Q: What does r2SCAN+rVV10 give for the etch step (*NH)3SiF + HF(g) + H2O(g) → (*NH)2SiF2 + *NH2 + H2O(g) (HF breaking the Si-N back bond, with H2O as the proton's relay; NH in place of three of the site's O neighbours) on hydroxylated α-cristobalite SiO<sub>2</sub>(101) with 4.9 single silanols per nm² (1.63 nm² cell)?
A: The ZPE correction to the activation energy from the adsorbed state is 0.03 eV, the ZPE(TS) − ZPE(separated reactants) is 0.21 eV and the zero-point correction to the co-adsorption energy of both molecules before reaction is 0.19 eV.

Task: estimate the r2SCAN+rVV10 result for the etch step F2(g) → F (on a further Si and a further Si) + F (on a further Si), with the surface's Si-Si parted (the first reaction of F2 near the Si-Si back bond of (*Si)SiF3; once the site has reacted with 2 F2; Ge in place of one of the site's Si neighbours) on (2×1)-reconstructed Si(100) carrying one F on every dimer atom (1.18 nm² cell) (remark: the saddle may be that of another motion).
Answer: ZPE correction to the activation energy from the adsorbed state 0.00 eV and ZPE(TS) − ZPE(separated reactants) 0.02 eV